Computed values

Crystal  Space group  Case  Method  Remark  Result
amorphous Ru37Ta37N26 with an Ta vacancy  -  site-averaged  RPBE on r2SCAN geometries  not checked against measurements; a learned potential made the glass; only 2 sites gave a value; sites were chosen for an easy hop of the host's atom  vacancy formation energy with μ_Ta = E_bulk(Ta) 2.23 eV
silicon  Fd-3m  stretched along [211], otherwise unconstrained  r2SCAN  -  separation of the neighboring silicon atoms pulled apart most under tensile loading to 12.5% strain 2.552 Å; separation of the neighboring silicon atoms pulled apart most under tensile loading to 15% strain 2.602 Å; separation of the neighboring silicon atoms pulled apart most under tensile loading to 17.5% strain 2.662 Å; separation of the neighboring silicon atoms pulled apart most under tensile loading to 20% strain 2.726 Å; separation of the neighboring silicon atoms pulled apart most under tensile loading to 22.5% strain 2.797 Å; separation of the neighboring silicon atoms pulled apart most under tensile loading to 25% strain 2.876 Å